DFT results

a free-standing (-111) film of 6 cation layers cut from monoclinic (P21/c) Hf0.5Zr0.5O2, Hf and Zr in alternate planes, bare, doped with 2 Sm for Hf and 1 O vacancy per 44 Å² cell, dopants in the outermost cation layer | r2SCAN on r2SCAN+rVV10 geometries (remark: the same calculation in r2SCAN+rVV10 missed its lab check) | ΔE_seg from the slab center, negative if favorable: -1.247 eV per Sm